Computed values

hexagonal Zr10Ga3Bi3 in P-62m, neutral missing Bi atom (v_{Bi}), 32-atom simulation cell by r2SCAN => electronic DOS in a window of about ±0.4 eV centered on the Fermi energy 0.717 states/eV per atom
PtTe in R-3m, I substituting for Te, 1 in 26 by rVV10 => electronic DOS in a window of about ±0.4 eV centered on the Fermi energy 0.489 states/eV per atom
trigonal TaWC in P-3m1, neutral missing C atom (v_{C}) (next to 6 Ta), 48-atom simulation cell by PBEsol => electronic DOS in a window of about ±0.4 eV centered on the Fermi energy 0.430 states/eV per atom
tetragonal SrRuCoAs2 in I-4m2, K incorporated on the Sr sublattice (K_{Sr}), on 1 of 5 sublattice sites by r2SCAN => electronic DOS in a window of about ±0.4 eV centered on the Fermi energy 0.370 states/eV per atom